Simulation summary

Q: What does PBEsol+D3(BJ)-ATM give for a (001)-oriented surface of cubic NpSb (space group Fm-3m) (18.4 Å film)?
A: The net magnetization is 1.97 μ_B/atom.

Q: What does HSE12s give for a (110)-oriented surface of tetragonal MnSn4Te5 (space group I4) (13.8 Å film) (remark: not the ground state)?
A: The net magnetization is 0.50 μ_B/atom.

Task: estimate the HSE06 result for a (11-20)-oriented surface of trigonal TlCoBiCl6 (space group P312) (13.4 Å film).
Answer: net magnetization 0.33 μ_B/atom

Q: What does PBEsol give for a (110)-oriented surface of tetragonal Hf4ZrFe5 (space group P4/mmm) (8.8 Å film)?
A: The net magnetization is 0.23 μ_B/atom.

Q: What does LDA give for a slab model of the (110) surface of TiTaMnIr (about 9 Å thick, with Co for the outermost Ir)?
A: The net magnetization is 0.00 μ_B/atom.

Task: estimate the HSE06 result for a (010) film of CdNiF4 (about 10 Å thick ({110} on the underlying tetragonal axes), with H for the outermost F).
Answer: net magnetization 0.33 μ_B/atom

Task: estimate the HSE06 result for a (100)-oriented surface of tetragonal Mn5ZnGa2 (space group I4/mmm) (5.6 Å film).
Answer: net magnetization 2.33 μ_B/atom

Task: estimate the r2SCAN result for NdCo2P2 (space group I4/mmm).
Answer: net magnetization 0.94 μ_B/atom

Task: estimate the HSE06 result for a (010)-oriented surface of triclinic MnIr2Ni6 (space group P-1) (8.5 Å film) (remark: not the ground state).
Answer: net magnetization 1.23 μ_B/atom

Task: estimate the PBEsol result for the (11-20) surface of FeIr2Pd (space group R-3m) (8.1 Å film).
Answer: net magnetization 0.63 μ_B/atom

Task: estimate the HSE06 result for a (110)-oriented surface of tetragonal FeCo5Ga4 (space group P4/mmm) (8.0 Å film).
Answer: net magnetization 1.07 μ_B/atom

Task: estimate the HSE06 result for the (110) surface of Ir3CoSi2 (space group Pmc21) (3.5 Å film).
Answer: net magnetization 0.49 μ_B/atom

Task: estimate the LDA result for monoclinic MnFeSe2F2 (space group Pm).
Answer: net magnetization 1.13 μ_B/atom

Experiment gives CoNi3 (Fm-3m) a saturation moment per atom of 0.9 μB (extrapolated to 0 K and infinite field, magnetic induction).
Task: estimate the r2SCAN result for CoNi3 (space group C2/m).
Answer: net magnetization 0.97 μ_B/atom

Q: What does PBEsol give for a (001) film of PtNi2 (about 11 Å thick, with Fe for the outermost Ni) (remark: doubtful)?
A: The net magnetization is 0.99 μ_B/atom.

Q: What does r2SCAN give for tetragonal NdCo2As2 (space group I4/mmm)?
A: The net magnetization is 1.01 μ_B/atom.

Q: What does BEEF-vdW give for the (001) surface of FeCo4Ni7 (space group P-1) (12.0 Å film)?
A: The net magnetization is 1.16 μ_B/atom.

Q: What does B3LYP give for Y2CuS2Te2O14 (space group P-1)?
A: The net magnetization is 0.05 μ_B/atom.

Q: What does HSE06 give for monoclinic FeCo2 (space group P2_1/m)?
A: The net magnetization is 2.11 μ_B/atom.

Task: estimate the LDA result for VO2 (space group P-1).
Answer: net magnetization 0.33 μ_B/atom

Q: What does LDA give for cubic Co6BSn2 (space group Fm-3m)?
A: The net magnetization is 0.00 μ_B/atom.

Q: What does PBEsol give for a (001)-oriented surface of orthorhombic ThCrS3 (space group Pnma) (11.7 Å film) (remark: not the ground state)?
A: The net magnetization is 0.60 μ_B/atom.

Q: What does r2SCAN+rVV10 give for a (110)-oriented surface of tetragonal Fe4CoAl (space group P4/mmm) (7.9 Å film)?
A: The net magnetization is 2.05 μ_B/atom.

Task: estimate the LDA+U result for PbMnBr4 (space group P2/m).
Answer: net magnetization 0.83 μ_B/atom